Computed values

La3Cu2Ag in P4/mmm / r²SCAN / mean Bader basin volume (La): 24.4 Å³ / mean Bader basin volume (Cu): 24.9 Å³ / mean Bader basin volume (Ag): 29.5 Å³
Er2CuB4O10 in P21/c / r²SCAN / elastic constant (C44): 130 GPa / elastic constant (C55): 118 GPa / elastic constant (C66): 104 GPa / elastic constant (C15): -11.1 GPa / elastic constant (C25): -3.2 GPa / elastic constant (C35): 0.1 GPa
La2C2S in C2/c / r²SCAN / elastic constant (C44): 36.4 GPa / elastic constant (C55): 44.4 GPa / elastic constant (C66): 64.0 GPa / elastic constant (C15): 3.2 GPa / elastic constant (C25): -15.9 GPa / elastic constant (C35): 23.9 GPa
Rb4SiS4 in P42/nmc / r2SCAN+rVV10 / distance to the next valence band: 0.00 eV
Rb2Cu3CoF12 in P-1 / r2SCAN+U / formation energy: -2.19 eV per atom
Ca2SnO2Se2 in C2/m / r2SCAN shifted to the HSE06 gap / refractive index at 589 nm (nearly perpendicular to the bc plane): 2.27 / refractive index at 589 nm (at 7° from c): 2.55 / refractive index at 589 nm (along b): 2.61
Ni7Ga in Fm-3m / r²SCAN / plasma frequency: 5.05 eV / rms Fermi velocity: 3.11 ×10⁵ m/s / resistivity times mean free path: 7.20 ×10⁻¹⁶ Ω m² / spin polarisation of current: 17 %
CdZrCl6 in P-31m / r2SCAN+rVV10 / field gradient Vzz (Cd): -3.84 ×10²¹ V/m² / field gradient's asymmetry (Cd): 0.00 / field gradient Vzz (Zr): -1.16 ×10²¹ V/m² / field gradient's asymmetry (Zr): 0.00 / quadrupole coupling size (Zr): 4.93 MHz / highest NQR line (Zr): 1.48 MHz
CdIn2SnAs4 in I-42m / HSE / computed least direct gap: 0.34 eV / computed band gap with spin-orbit coupling: 0.24 eV / computed least direct gap with spin-orbit coupling: 0.24 eV
Y3In3TiS8 in R-3m / r2SCAN+rVV10 / interband ε2 (3 eV): 5.3 / interband ε2 (5 eV): 11
iridium(III) selenide (Ir2Se3) in R-3c / r²SCAN / bulk over shear modulus: 1.94 / longitudinal sound speed: 4.84 km/s / transverse sound speed: 2.68 km/s / mean sound speed: 2.98 km/s / Debye temperature: 332 K / minimum lattice thermal conductivity: 0.79 W/(m K)
V2Fe3Ni4 in C2/m / r²SCAN (remark: metallic, and in good metals electrons carry most of the heat) / bulk over shear modulus: 2.23 / longitudinal sound speed: 5.99 km/s / transverse sound speed: 3.17 km/s / mean sound speed: 3.55 km/s / Debye temperature: 468 K / minimum lattice thermal conductivity: 1.3 W/(m K)